First-principles data

Q: What does HSE06 hybrid DFT give for the (100) surface of Ca6AgGa5 (Cmmm) (7.7 Å film) (remark: doubtful: it includes the strain energy of another functional's geometry)?
A: The surface energy is 0.75 J/m2.

Task: estimate the DFT (PBEsol) result for the (10-10) surface of SrAu2AgZn2 (P-3m1) (11.6 Å film).
Answer: surface energy 1.13 J/m2

Q: What does PBEsol+D3(BJ) give for the (11-20) surface of GaSiO3 (P-31m) (9.4 Å film) (remark: doubtful: it includes the strain energy of another functional's geometry)?
A: The surface energy is 1.49 J/m2.

Q: What does HISS give for a tetragonal MgLaPd2Al(100) slab (P4/nmm, no. 129) (8.5-Å-thick slab) (remark: doubtful: it includes the strain energy of another functional's geometry)?
A: The surface energy is 1.06 J/m2.